Calculated properties

Au8Ag2InGa (C2/m), C2/m order by r²SCAN → density of states within about 0.4 eV of the Fermi level 0.283 states/eV per atom
Cd2Mg4S5Se (P3m1), +3% [11-20]/[0001] shear strain by PBE0 → computed band gap 2.97 eV